First-principles data

We ran ωB97X-D3(BJ) on the protonolysis reaction Sc(NH2)2Cl(g) + NH3(g) → Sc(NH2)3(g) + HCl(g) and found that its Sc-Cl distance (reacting bond in the first reactant) is 2.33 Å, its Sc-Cl Mayer bond order (reacting bond in the first reactant) is 0.95, its Hirshfeld charge on the Sc in the first reactant is 0.74 e, its H-N distance (reacting bond in the second reactant) is 1.01 Å and its H-N Mayer bond order (reacting bond in the second reactant) is 1.00.
When the abstraction saddle point of the gas-phase reaction ScCl3 + GeH3 → ScCl2 + GeH3Cl (S = 1/2 pathway) is calculated with ωB97X-D3(BJ), the Sc-Cl distance (breaking bond) is 2.50 Å, the Sc-Cl Mayer bond order (breaking bond) is 0.48, the Ge-Cl distance (forming bond) is 2.29 Å and the Ge-Cl Mayer bond order (forming bond) is 0.67.